Calculated properties

According to r²SCAN+rVV10, the etch step (*Si)3Si(OH) + HBr(g) → (*Si)3SiBr + H2O(g) (HBr replacing OH) on slab of Si(111) in which every first-layer atom is bonded to one OH (computational cell spanning 1.15 nm² in the surface plane) (remark: this method missed its lab check on barriers; a higher saddle may lie on the way; the saddle covers only a later part of the step; the saddle covers only part of the step) has a reverse activation barrier with respect to the adsorbed final state of 0.45 eV. At the r²SCAN level, vacant O site near the boundary between non-crystalline SiO2 and non-crystalline InGaZnO4 (model 2) (0.5 Å into the amorphous SiO2 from interface 2, total charge +1, reaction: H in the O vacancy → the vacancy + H on a nearby anion) (remark: one path at one site in one model; the products have a lower arrangement; the end differs between HSE06 and r2SCAN; not checked against measurements) shows a barrier height for the reverse reaction of 0.64 eV and a reaction energy (negative = exothermic) of 2.07 eV.